Calculated properties

Compound  System  Method  Remark  Result
wurtzite AlN alloyed with Zn at 4.17% of the metal sites and O at 4.17% of the non-metal sites  stress-free, Al46Zn2N46O2 SQS supercell, one configuration  HSE  this method missed its lab check  calculated Eg (counting any defect levels) 5.18 eV
P21/c Hf0.5Zr0.5O2 with 6.25% of the cations replaced by Al, charge-balanced by O vacancies at 1.56% site concentration  in-plane cell vectors of the polar phase's (001) plane scaled by +1% biaxial strain, own orientation of lowest energy, one special quasi-random Hf15Zr15Al2O63 cell  HSE06 on r2SCAN+rVV10 geometries  not checked against measurements  calculated Eg (counting any defect levels) 5.41 eV
Be/O co-substituted zinc-blende Al0.67Sc0.33N with cation-site Be and anion-site O fractions of 2.08% and 2.08% respectively  stress-free, Al31Sc16BeN47O SQS supercell, one configuration  HSE06 on r2SCAN+rVV10 geometries  this method missed its lab check  calculated Eg (counting any defect levels) 4.01 eV
polar orthorhombic Hf0.5Zr0.5O2 (space group 29) with a cation-site Si fraction of 6.25%  (111) film, in-plane biaxial strain -2%, a single quasi-random Hf15Zr15Si2O64 configuration  HSE06 on r2SCAN+rVV10 geometries  not checked against measurements  calculated Eg (counting any defect levels) 5.72 eV
polar o-ZrO2 co-doped with cation-site Ga (6.25%) and anion-site F (3.12%)  stress-free, Zr30Ga2O62F2 SQS supercell, one configuration  r²SCAN  not checked against measurements  calculated Eg (counting any defect levels) 4.46 eV
monoclinic (P21/c) HfO2 where Sc occupies 3.12% of the cation sites and H occupies 1.56% of the anion sites  stress-free, Hf31ScO63H SQS supercell, one configuration  HSE  not checked against measurements  calculated Eg (counting any defect levels) 5.75 eV
5-ML MoS2 with AbA/BaB/AcA/CbC/BcB interlayer registry  stacking notation starts at the bottom, capitals mark anions  HSE06 on r2SCAN+rVV10 geometries  not checked against measurements  calculated Eg 1.48 eV
O-doped wurtzite Al0.75Sc0.25N with O on 6.25% of anion sites and charge-compensating vacancies on 2.08% of cation sites  (0001) film, in-plane biaxial strain +1%, a single quasi-random Al35Sc12N45O3 configuration  GGA-PBEsol  the same calculation in HSE06 missed its lab check  calculated Eg (counting any defect levels) 3.19 eV
Ga-substituted wurtzite Al0.67Sc0.33N (16.7% cation-site substitution)  stress-free, Al24Sc16Ga8N48 SQS supercell, one configuration  HSE06 on r2SCAN+rVV10 geometries  this method missed its lab check  calculated Eg (counting any defect levels) 4.58 eV
H-MoSTe on WSe2 (bilayer, AbA CaC, Te-Mo-S bottom to top)  stacking listed bottom to top, anions in uppercase, layers strained to a common in-plane lattice constant  HSE06 on r2SCAN+rVV10 geometries  not checked against measurements  calculated Eg 1.28 eV
Hf0.5Zr0.5O2:Er (Pca2₁, 6.25% cation-site substitution, 1.56% of O sites vacant for charge balance)  (111) film, in-plane biaxial strain 0%, a single quasi-random Hf15Zr15Er2O63 configuration  HSE06 on r2SCAN+rVV10 geometries  not checked against measurements; 4f levels left out  calculated Eg (counting any defect levels) 4.90 eV
monolayer WS2 on a polar monolayer of CuInP2Se6  2×2 on 1×1 cells, the polar layer strained to fit, the polar layer's dipole towards WS2, which lies on its side with the Cu  rev-vdW-DF2 with spin-orbit coupling  not checked against measurements  calculated Eg 1.00 eV
180° ferroelectric domain wall lying in the (31-40) plane of wurtzite GaP  IDB* structure, kink-kink separation 3.5 cells, kink-mediated wall motion using the existing kinks, ε_biax = -3% (⊥ polar axis)  HSE06 on r2SCAN+rVV10 geometries  not checked against measurements; small changes of the gap are unreliable  calculated Eg (of a single domain, on the supercell's k-mesh) 1.99 eV; calculated Eg (with the walls, on the supercell's k-mesh) 2.00 eV; valence band edge relative to the single-domain value -0.03 eV; conduction band minimum relative to that of a single domain -0.02 eV
rutile TiO2 with 1 Al for Ti and 1 interstitial H in 8 formula units  lowest arrangement found, (101) film clamped to the lattice of IrO2, space group P1  DD-PBE0 on r2SCAN+rVV10 geometries  not checked against measurements; for one orientation of the dopants  calculated Eg 3.54 eV
ZrO2 in the tetragonal P42/nmc phase with 6.25% germanium substitution on the cation sublattice  in-plane cell vectors of the polar phase's (001) plane scaled by +2% biaxial strain, own orientation of lowest energy, one special quasi-random Zr30Ge2O64 cell  HSE06 on r2SCAN+rVV10 geometries  not checked against measurements; the tetragonal cell is distorted, and is tetragonal only on average  calculated Eg (counting any defect levels) 5.73 eV
defective anatase TiO2 (8 f.u. cell, 2 Ti → W, 1 Ti vacancy)  most stable configuration found, fully relaxed cell, P2 symmetry  HSE06 on r2SCAN+rVV10 geometries  not checked against measurements  calculated Eg 3.23 eV
HfO2:Sr (Pca2₁, 3.12% cation-site substitution, 1.56% of O sites vacant for charge balance)  in-plane cell vectors of the polar phase's (001) plane scaled by +1% biaxial strain, own orientation of lowest energy, one special quasi-random Hf31SrO63 cell  HSE06 on r2SCAN+rVV10 geometries  not checked against measurements  calculated Eg (counting any defect levels) 5.30 eV
layered hexagonal (held flat) Al0.67Sc0.33N with Lu on 12.5% of the cation sites  stress-free, one quasi-random Al26Sc16Lu6N48 cell  r²SCAN  the same calculation in HSE06 missed its lab check  calculated Eg (counting any defect levels) 1.49 eV
rutile TiO2  (100) film clamped to the lattice of WO2, space group C2  HSE06 on r2SCAN+rVV10 geometries  not checked against measurements; one mode may be slightly unstable  calculated Eg 3.70 eV
monoclinic ZrO2 of space group P21/c doped with Gd (12.5% of cation sites) and Ge (6.25% of cation sites), compensated by vacancies on 3.12% of O sites  stress-free, Zr26Gd4Ge2O62 SQS supercell, one configuration  HSE06 on r2SCAN+rVV10 geometries  not checked against measurements; 4f levels left out  calculated Eg (counting any defect levels) 5.03 eV
antipolar orthorhombic (Pbca) HfO2 with Al on 6.25% of the cation sites and compensating vacancies on 1.56% of the O sites, with the dopants filling adjacent cation planes in turn, normal to the polar phase's b axis  Hf30Al2O63 cell at its equilibrium lattice parameters  HSE06 on r2SCAN+rVV10 geometries  not checked against measurements  calculated Eg (counting any defect levels) 5.39 eV
monoclinic (P21/c) Hf0.5Zr0.5O2 where Ga occupies 3.12% of the cation sites and F occupies 1.56% of the anion sites  stress-free, Zr16Hf15GaO63F SQS supercell, one configuration  GGA-PBEsol  not checked against measurements  calculated Eg (counting any defect levels) 3.67 eV
KNbO3 in its perovskite form  P4mm phase, (001) film, biaxial strain of -2%  GGA-PBEsol  not checked against measurements  calculated Eg 1.61 eV
polar orthorhombic Hf0.5Zr0.5O2 (space group 29) with a cation-site Ge fraction of 9.38%  stress-free, one SQS (Zr15Hf14Ge3O64), homogeneous switching, polar layers become spacers and spacers become polar  HSE06 on r2SCAN+rVV10 geometries  the band's highest image may be no saddle; another path to the same state is lower  calculated Eg (at the transition state) 5.80 eV
Hf0.5Zr0.5O2:Mg (Pca2₁, 6.25% cation-site substitution, 3.12% of O sites vacant for charge balance)  zero pressure, single Hf15Zr15Mg2O62 SQS realization, uniform (no nucleation or domain walls) switching through the tetragonal phase  HSE06 on r2SCAN+rVV10 geometries  the tetragonal structure is distorted  calculated Eg (at the transition state) 5.65 eV
layered hexagonal phase of AlN containing calcium at 16.7% and zirconium at 16.7% of the cation sites, constrained to stay flat  stress-free, Al32Ca8Zr8N48 SQS supercell, one configuration  r²SCAN  the same calculation in HSE06 missed its lab check  calculated Eg (counting any defect levels) 1.05 eV
anatase TiO2 supercell of 16 formula units with 1 Mg substituting for Ti and 2 F for O  most stable configuration found, fully relaxed cell, C2 symmetry  HSE06 on r2SCAN+rVV10 geometries  not checked against measurements  calculated Eg 3.68 eV
charge-compensated Ca-doped tetragonal HfO2 (P42/nmc) with Ca on 3.12% of cation sites and vacancies on 1.56% of O sites  in-plane cell vectors of the polar phase's (001) plane scaled by -1% biaxial strain, own orientation of lowest energy, one special quasi-random Hf31CaO63 cell  HSE06 on r2SCAN+rVV10 geometries  not checked against measurements  calculated Eg (counting any defect levels) 5.81 eV
monoclinic Hf0.5Zr0.5O2 of space group P21/c doped with Gd (12.5% of cation sites) and Ge (6.25% of cation sites), compensated by vacancies on 3.12% of O sites  stress-free, Hf13Zr13Gd4Ge2O62 SQS supercell, one configuration  GGA-PBEsol  not checked against measurements; 4f levels left out  calculated Eg (counting any defect levels) 3.45 eV
monolayer GaSe-type AlTe on a polar monolayer of α-In2Se3  1×1 on 1×1 cells, the polar layer strained to fit, the polar layer's dipole away from GaSe-type AlTe, which lies on its sixfold side  HSE06 on r2SCAN+rVV10 geometries  not checked against measurements  calculated Eg 0.51 eV
wurtzite Zn0.67Mg0.33O with Y on 8.33% of the cation sites and compensating vacancies on 4.17% of the cation sites  stress-free, one quasi-random Zn26Mg16Y4O48 cell  HSE06 on r2SCAN+rVV10 geometries  this method missed its lab check  calculated Eg (counting any defect levels) 3.17 eV
HfO2 in the tetragonal P42/nmc phase with 6.25% silicon substitution on the cation sublattice  in-plane cell vectors of the polar phase's (111) plane scaled by +2% biaxial strain, own orientation of lowest energy, one special quasi-random Hf30Si2O64 cell  r2SCAN+rVV10  not checked against measurements; the tetragonal cell is distorted, and is tetragonal only on average  calculated Eg (counting any defect levels) 4.99 eV